Simulation summary

When TiNb3W3Al [R3, #146] ([11-20] axis strained uniaxially by -0.75%) is calculated with MACE-MPA-0 (machine-learned potential), the V/N is 16.8 A^3/atom.
We ran PBEsol+DMFT on FeCo3Pt [P21/m, #11] (pressurized to 4 GPa) and found that its largest long-lived d-shell local moment in the paramagnetic state is 2.295 μ_B and its max. instantaneous d moment is 2.644 μ_B.
When trirutile Ta2VO6 is calculated with WC (remark: not the ground state), the largest single-site spin moment (m_max) is 1.940 μ_B.
When Sr2LuBiO6 [C2/m] (+0.8% biaxial strain in the (010) plane) is calculated with DFT (r2SCAN) (remark: doubtful), the mh* (harmonic average over directions) is 1.267 m_e.
We ran DFT (LDA) on K2PdS2 [Cmc21] (remark: doubtful: it includes the strain energy of another functional's geometry) and found that its heat of formation is -1.01 eV/atom.
We ran PET-OMAD-S (machine-learned potential) on BaSrYSbO6 [I-4, #82] and found that its V/N is 14.4 A^3/atom.
We ran WC on NiSnCl6 [R-3, #148] and found that its largest single-site spin moment (m_max) is 1.436 μ_B.
We ran DFT (LDA) on PuPt2Si2 [P4/nmm, #129] (+1.5% (001) biaxial strain) (remark: not the ground state) and found that its density of states within about 0.2 eV of the Fermi energy is 2.394 states/eV per atom, its spin polarisation of the electronic states near the Fermi level is 79.55 % and its largest single-site spin moment (m_max) is 5.020 μ_B.
We ran DFT (PBEsol) on RbNdS2 [R-3m] (+1.5% shear strain between [0001] and [11-20]) and found that its magnetic moment is 0.75 μB/atom.
When Fe7Ni [I4/mmm, #139] is calculated with DFT (LDA), the magnetic moment is 1.90 μB/atom.
We ran hybrid DFT (HSE06) on V2MoO8 [Cmm2, #35] and found that its computed direct band gap is 2.557 eV.
We ran hybrid DFT (HSE06) on Be8Ta3Ti [Fmmm] and found that its computed energy band gap is 0.00 eV.
We ran PBEsol+D3(BJ) on SO2 [Aea2] (+1.6% uniaxial strain along [100], other dimensions held) and found that its computed energy band gap is 2.79 eV.
When C6H22Br4N2Sn [P-1, #2] (pressurized to 3 GPa) is calculated with r2SCAN+D3(BJ), the mh* (harmonic average over directions) is 2.286 m_e.
When Cu4NiSn [C2, #5] (fixed Cu4AuSn cell) is calculated with DFT (PBEsol), the density of states within about 0.2 eV of the Fermi energy is 0.436 states/eV per atom.
We ran r2SCAN+SOC on ReNb2S3Se3 [P3m1, #156] and found that its density of states within about 0.2 eV of the Fermi energy is 0.812 states/eV per atom.